transition-state theory on HSE06-D3(BJ)//r²SCAN+rVV10 predicts that the reaction O-H* + Ru(tmm)(CO)3 → O-Ru(CO)3(tmm·H)* (Ru(tmm)(CO)3 = tricarbonyl(trimethylenemethane)ruthenium) at a full inhibitor layer of pyridine (bound by pyridine → C5H4N* + H*; 2.0 per nm²), less one molecule per cell, on OH-terminated a-MoO3 (4.1 OH/nm²) as a model for molybdenum native oxide (at a gas pressure of 10 Pa, in a 1.46 nm² simulation cell) (remark: not checked against measurements; a structure isn't fully relaxed; from a constrained structure, not a true saddle; one patch of a glass that a learned potential made; with estimated vibrations) has an activation energy for reaction out of the adsorbed state from the Arrhenius equation at 250 °C of 0.88 eV, a log10 of the rate constant from the adsorbed state in s⁻¹ at 250 °C of 4.7, a log10(k_rev/s⁻¹) at 250 °C of 7.3 and a log10 of the forward rate per site in s⁻¹ at 250 °C, ignoring the reverse reaction of -2.2.
transition-state theory on r²SCAN+rVV10 predicts that the reaction [C2H3O2]* + CoCp(CO)2 → [C2H3O2]Co(C5H5)(CO)* + CO (CoCp(CO)2 = dicarbonyl(cyclopentadienyl)cobalt) at a full inhibitor layer of acetic acid (bound by AcOH + OH* → C2H3O2* + H2O; 3.4 per nm²) on a-SiO2 slab with 4.1 surface OH per nm² (at a gas pressure of 10 Pa, in a 1.45 nm² simulation cell) (remark: not checked against measurements; an unconfirmed saddle; one patch of a glass that a learned potential made; the slab has a lower form; with estimated vibrations) has a log10 of the site-normalised net rate (s⁻¹) at 150 °C, parallel reactions not considered of -17.1, a log10 of the site-normalised net rate (s⁻¹) at 250 °C, parallel reactions not considered of -13.5 and a log10 of the site-normalised net rate (s⁻¹) at 350 °C, parallel reactions not considered of -11.2.
transition-state theory on optB88-vdW//r²SCAN+rVV10 gives the reaction Cu(dmap)2 → Cu(dmap)* + dmap* (Cu(dmap)2 = bis(1-dimethylamino-2-propoxo)copper) on bare TiN(100) (1.78 nm² cell, gas at 10 Pa) (remark: r2SCAN+rVV10 missed its lab check on sticking probabilities; a higher saddle may lie on the way; a lower path may exist; a structure isn't fully relaxed; the adsorbed molecule has a nearly broken bond; the product can fall back, so it assumes a further step that takes 1 s) a log10 of the site-normalised net rate (s⁻¹) at 150 °C, parallel reactions not considered of -2.2, a log10 of the site-normalised net rate (s⁻¹) at 250 °C, parallel reactions not considered of -1.8, a log10 of the site-normalised net rate (s⁻¹) at 350 °C, parallel reactions not considered of -1.4 and a log10 of the site-normalised net rate (s⁻¹) at 450 °C, parallel reactions not considered of -1.2.
r²SCAN+rVV10 gives the reaction C4H9S* → C4H9* + S* at a full inhibitor layer of butanethiol (bound by BuSH → C4H9S* + H*; 3.6 per nm²) on pristine Si–Co–Si trilayer-terminated CoSi2(111) (1.10 nm² periodic slab model) a S–C separation at the saddle point for the bond that breaks of 2.55 Å, a minimum possible magnitude of the transition state's imaginary frequency of 398 cm-1 and a ΔZPE‡ of -0.08 eV.
transition-state theory on ωB97M-V//r²SCAN+rVV10 gives the reaction [C4H9O3P]H* + HfCl4 → [C4H9O3P]HfCl3* + HCl at a full inhibitor layer of butylphosphonic acid (bound by BuPO3H2 + OH* → PC4H10O3* + H2O; 1.4 per nm²), less one molecule per cell, on amorphous WO3 with 4.1 OH/nm² (model of the native oxide on W) (at a gas pressure of 10 Pa, in a 1.46 nm² simulation cell) (remark: not checked against measurements; one patch of a glass that a learned potential made; with estimated vibrations) an activation energy for reaction out of the adsorbed state from the Arrhenius equation at 250 °C of 0.43 eV, a log10 of the rate constant from the adsorbed state in s⁻¹ at 250 °C of 8.9, a log10(k_rev/s⁻¹) at 250 °C of 10.9, a kB T² d ln k_des/dT for the gaseous product at 250 °C of 0.31 eV, a log10[k_des(product) (s⁻¹)] at 250 °C of 12.9 and a log10 γ (γ = reaction probability per collision) at 250 °C of 0.0.
transition-state theory on rev-vdW-DF2//r²SCAN+rVV10 predicts that Si3H8 adsorbed on clean (100) surface of Si0.5Ge0.5 with p(2×2) ordering of buckled dimers (1.22 nm² periodic slab model) (remark: not checked against measurements; one random arrangement of the alloy) has an activation energy of non-dissociative desorption at 250 °C (Arrhenius) of 0.63 eV, a log10 of the rate coefficient for molecular desorption in s⁻¹ at 150 °C of 9.5, a log10 of the rate coefficient for molecular desorption in s⁻¹ at 250 °C of 11.0, a log10 of the rate coefficient for molecular desorption in s⁻¹ at 350 °C of 11.9 and a log10 of the rate coefficient for molecular desorption in s⁻¹ at 450 °C of 12.6.
transition-state theory on r²SCAN+rVV10 gives the reaction MoO2Cl2 → MoOCl2* + O* at a full inhibitor layer of ethanol (bound by EtOH → C2H5O* + ½ H2; 6.7 per nm²), less one molecule per cell, on bare W(110) (1.48 nm² cell, gas at 10 Pa) (remark: not checked against measurements; from a constrained structure, not a true saddle; the adsorbed precursor is ionized, so this holds only at about one per cell; the reference layer relaxed to a lower form; the top may be a constrained point on the way into the layer; the top of the way in, as none of the reaction's own was located; with estimated vibrations) a log10 of the forward prefactor in s⁻¹ at 400 °C, with the adsorbed state as the initial state of 12.2 and a log10 of the rate constant from the adsorbed state in s⁻¹ at 400 °C of 12.2.
r²SCAN+rVV10 gives the reaction HfCl4 → HfCl3* + Cl* at a full inhibitor layer of FC6H4NH2 (bound by FC6H4NH2 + OH* → C6H5NF* + H2O; 3.3 per nm²) on a-HfO2 slab with 6.7 surface OH per nm² (1.19 nm² periodic slab model) (remark: not checked against measurements; one patch of a glass that a learned potential made) a reaction energy from the separated reactants to the adsorbed products of -1.82 eV.
optB88-vdW//r²SCAN+rVV10 gives the reaction Ru(tmm)(CO)3 → Ru(tmm)(CO)2* + CO* (Ru(tmm)(CO)3 = tricarbonyl(trimethylenemethane)ruthenium) at a full inhibitor layer of 1,3-diisopropylimidazol-2-ylidene (bound by IiPr → C9H15N2* + ½ H2; 1.9 per nm²), less one molecule per cell, on bare Ru(0001) slab (1.57 nm² periodic slab model) (remark: not checked against measurements; a higher saddle may lie on the way) a saddle-point energy relative to the isolated reactants of -3.14 eV, an activation barrier from the adsorbed state of 0.02 eV and a ΔE‡ shift of the TS level by the inhibitor (inhibited − uninhibited, best site on each) of 0.01 eV.
transition-state theory on HSE06-D3(BJ)//r²SCAN+rVV10 predicts that the reaction Hf(NMe2)4 → Hf(NMe2)3* + NMe2* (Hf(NMe2)4 = tetrakis(dimethylamido)hafnium) at a full inhibitor layer of (dimethylamino)trimethylsilane (bound by SiMe3(NMe2) + H* → SiC3H9* + C2H7N; 2.8 per nm²), less one molecule per cell, on OH-terminated wurtzite ZnO(0001) with a bridging hydroxyl density of 5.6 nm⁻² (at a gas pressure of 10 Pa, in a 1.44 nm² simulation cell) (remark: not checked against measurements; a lower path may exist; a surface atom is drawn up, over an unknown barrier; from a constrained structure, not a true saddle; the polar slab has an unscreened field; the top may be a constrained point on the way into the layer; with estimated vibrations) has a log10 of the rate constant from the adsorbed state in s⁻¹ at 250 °C of -2.8.
transition-state theory on rev-vdW-DF2//r²SCAN+rVV10 predicts that the reaction Si-H* + MoO2Cl2 → Si-Cl* + MoHO2Cl on Si(100)-(2×1), with one H on each dimer atom (1.18 nm² cell, gas at 10 Pa) (remark: this method missed its lab check on sticking probabilities; a lower, reacted state exists) has a log10 of the site-normalised net rate (s⁻¹) at 150 °C, parallel reactions not considered of -7.7, a log10 of the site-normalised net rate (s⁻¹) at 250 °C, parallel reactions not considered of -6.4, a log10 of the site-normalised net rate (s⁻¹) at 350 °C, parallel reactions not considered of -5.4 and a log10 of the site-normalised net rate (s⁻¹) at 450 °C, parallel reactions not considered of -4.7.
transition-state theory on r²SCAN+rVV10 predicts that the reaction HfCl4 → HfCl3* + Cl* at a full inhibitor layer of octylphosphonic acid (bound by OctPO3H2 → PC8H18O3* + ½ H2; 5.4 per nm²), less one molecule per cell, on bare Cu(111) slab (at a gas pressure of 10 Pa, in a 1.48 nm² simulation cell) (remark: not checked against measurements; from a constrained structure, not a true saddle; the inhibitors move aside, over an unknown barrier; the reference layer relaxed to a lower form; the top may be a constrained point on the way into the layer; with estimated vibrations) has a log10 of the site-normalised net rate (s⁻¹) at 150 °C, parallel reactions not considered of -12.7, a log10 of the site-normalised net rate (s⁻¹) at 250 °C, parallel reactions not considered of -10.2 and a log10 of the site-normalised net rate (s⁻¹) at 350 °C, parallel reactions not considered of -8.4.